- quartz-type BPO4 (P3121), compare: structure: LDA against the same structure LDA energy above the lower-energy polymorph in the trial report 17 meV atom⁻¹
- Au1 Nb1 Ta2 (P4₂/mmc): r2SCAN (remark: the magnetic order is undecided) total magnetic moment per atom 0.09 μB/atom
- Cs4Ag2F13 (Cmmm): r2SCAN formation energy per atom -1.91 eV atom⁻¹
- Hf2 O1 Se3 (P2₁/m): r²SCAN+rVV10 D_calc 7.22 g/cm³, energy relative to competing phases 100 meV atom⁻¹, cohesive energy (E_coh) 6.08 eV atom⁻¹
- Co1 Cr1 N2 (Pna2₁): r2SCAN D_calc 5.43 g/cm³, energy relative to competing phases 142 meV atom⁻¹, cohesive energy (E_coh) 4.74 eV atom⁻¹, total DOS at the Fermi energy 0.12 per eV per atom
- Cu2 Eu3 P3 (R3̄m): r2SCAN D_calc 6.70 g/cm³, energy relative to competing phases -25 meV atom⁻¹, cohesive energy (E_coh) 4.19 eV atom⁻¹, total DOS at the Fermi energy 0.88 per eV per atom
- CsSrBr3 (Pnma): r²SCAN+rVV10 volume 39.8 Å³/atom
- Co2 H6 Li1 Ta1 (Pmmm), spin-paired calculation: r2SCAN volume 6.6 Å³/atom
- Ba(OH)2·2H2O (Cm): HSE06 calculated E_g^dir 6.54 eV
- B2 Be1 F8 (I4̄2d): DD-r²SCANH calculated band-gap energy 16.28 eV
- RbCrCl3 (P4/mbm): r²SCAN+U+rVV10 total magnetic moment per atom 0.80 μB/atom
- NaLiMnSe2 (P3m1): r²SCAN+rVV10 calculated band-gap energy 2.27 eV
- Hg1 K1 (P1̄): r2SCAN D_calc 5.32 g/cm³, cohesive energy (E_coh) 0.92 eV atom⁻¹, total DOS at the Fermi energy 0.365 per eV per atom; vs observed: density 5.41 g/cm³ (Hg1 K1 type, triclinic, X-ray density, calculated from measured cell)
- In1 Rb1 Se6 Sn2 (P6₃/mcm): r²SCAN+rVV10 formation energy per atom -0.70 eV atom⁻¹
- C2 N2 S1 (Fmm2): r²SCAN+D4 total magnetic moment per atom 0.00 μB/atom
- Fe1 Ge1 Sn1 (P4/mbm): r2SCAN D_calc 8.12 g/cm³, cohesive energy (E_coh) 3.77 eV atom⁻¹, total DOS at the Fermi energy 0.188 per eV per atom
- Ba1 F4 Ni1 (Cmc2₁): r²SCAN+rVV10 D_calc 5.33 g/cm³, energy relative to competing phases 6 meV atom⁻¹, cohesive energy (E_coh) 5.06 eV atom⁻¹
- As1 Cu1 Fe1 O5 (C2/c): r²SCAN+U total magnetic moment per atom 0.00 μB/atom
- La3 Li3 P4 (R3̄m): r²SCAN+rVV10 D_calc 4.29 g/cm³, energy relative to competing phases 0 meV atom⁻¹, cohesive energy (E_coh) 4.59 eV atom⁻¹
- Ba5(S3)(HF2)2F6 (P1): HSE06 calculated band-gap energy 2.89 eV
- Mn4 Th1 Zr1 (Cmc2₁): r2SCAN volume 18.5 Å³/atom
- Li1 Mn1 O6 P1 (P4₂/m): r²SCAN+U total magnetic moment per atom 0.00 μB/atom
- Eu1 Nb1 O4 (P2/c), ion: He, by: interstitial: the learned potential PET-OMat (on structures that it relaxed and DFT didn't) ML-potential diffusion barrier for interstitial He 1.38 eV, MLFF-predicted migration energy E_m for 3D diffusion of He_i 2.04 eV
- Ca7 Fe2 O9 (Cm): r²SCAN+U volume 12.9 Å³/atom
- L21 Ru₂NbAl: the RPA on formation and cohesion (on PBE's orbitals) ΔE_f^RPA -0.68 eV atom⁻¹, RPA atomization energy per atom 6.46 eV atom⁻¹
- Au2TiIn (Fm-3m): r2SCAN D_calc 12.78 g/cm³, energy relative to competing phases 77 meV atom⁻¹, cohesive energy (E_coh) 3.82 eV atom⁻¹, total DOS at the Fermi energy 0.38 per eV per atom
- Pt1 V3 (P4/mmm), spin-paired calculation: r2SCAN formation energy per atom -0.33 eV atom⁻¹
- KAgLa2Se4 (Imma): r2SCAN total magnetic moment per atom 0.00 μB/atom
- LaFeN2 (I-42d): r2SCAN formation energy per atom -0.77 eV atom⁻¹
- HgCdSe2 (P-4m2): r2SCAN calculated band-gap energy 0.15 eV
- As2 S1 Se2 (Cm): HSE06 calculated E_g^dir 0.88 eV
- Ce1 S6 Y3 (P2₁/m): r2SCAN volume 23.9 Å³/atom